When a Si atom (bonded to 2 O at 1.65 Å and 2 Si at 2.31 to 2.37 Å; 0.6 Å into the amorphous SiO2 from the interface) in a stack of SiO2 on Si(001) under 1.5% biaxial tension is calculated with HSE06 ΔSCF (remark: atoms' shifts narrowly missed their lab check; one small model of the interface; the frozen core made Si's shifts 12% too large in test molecules; includes this model's interface dipole), the core-level Si 2p binding-energy shift (relative to the mean line inside the Si) is 1.75 eV.